DFT results

ScZr7 (Immm), neutral O interstitial, 24-atom cell by SOGGA => density of states within about 0.4 eV of the Fermi level 1.008 states/eV per atom
PdCuZn2 (P4/mmm), neutral Pd vacancy, 32-atom cell by LDA => density of states within about 0.4 eV of the Fermi level 0.320 states/eV per atom
Cl4Cs2I2Te (I4/mmm), v_Cl^0 defect, 36-atom cell, μi = μi(pure element) by HSE06 => defect formation energy 1.7 eV
In2Al2PAs3 (P-4m2) by r2SCAN => lattice constant a 4.127 Å, lattice constant c 11.69 Å
Ag3Se2TaTe2 (Cmm2), Se_Ag^0 defect (site 1 of 2), supercell of 32 atoms by r2SCAN => net spin moment of the cell 1 μB, largest spin moment on one atom 0.207 μB
InPS3 (Immm) by revTPSS (remark: doubtful: it includes the strain energy of another functional's geometry) => energy of formation -0.2 eV per atom
As5Ga4In2Sb (C2), Te_As defect (site 1 of 3), 1 out of 10 by r2SCAN => theoretical widest gap near the Fermi level 0.276 eV, theoretical gap between filled and empty levels 0.000 eV
strontium palladium phosphide (Sr3PdP4) (Immm), (010) slab, 13.6 Å thick film by HISS (remark: doubtful: it includes the strain energy of another functional's geometry) => surface energy 1.0 J/m²
strontium silver gallium silicide (SrAg2GaSi), (100) thin film, ~9 Å thick, indexed on the ordered crystal's axes, outermost Ag replaced by Zn by PBEsol => density of states within about 0.2 eV of the Fermi level 0.428 states/eV per atom
(110)-oriented intermetallic ScHfCu surface (I4mm), 6.7 Å thick film by r2SCAN => mean distance to the nearest neighbour 2.693 Å, distance between the film's outermost nuclei 4.653 Å, shortest distance between two atoms 2.624 Å
(10-11)-oriented D019 SnTi3 surface, 10.3 Å thick film by r²SCAN+SOC => density of states within about 0.2 eV of the Fermi level 1.195 states/eV per atom
ZrNbAlC (P-3m1), Si substituting for Al, 1 in 8 by TM => density of states within about 0.4 eV of the Fermi level 0.377 states/eV per atom